DFT results

| formula | case | functional | remark | bond length C-H [Å] | bond length C-N [Å] | bond length C-C [Å] | height above the adsorbate-free surface's top heavy atom [Å] |
|---|---|---|---|---|---|---|---|
| amorphous SiO₂ bearing 4.1 OH groups per square nanometer | C atom (in C3H8HfN; bonded to 2 H, N and C) of the adsorbed product of the step O-H* + (O)2Hf(NEtMe)2* → (O)3Hf(NEtMe)* + HNEtMe (earlier: Hf(NEtMe)4 binds at O-H and loses NEtMe as HNEtMe, then the grafted group loses NEtMe as HNEtMe to another O-H), adsorbate coverage of 0.69 per nm² | r²SCAN+rVV10 | one small patch, and a learned potential made the glass; the surface is metastable, as it has a lower form; the product may have lower forms | 1.10 | 1.46 | 1.52 | 2.8 |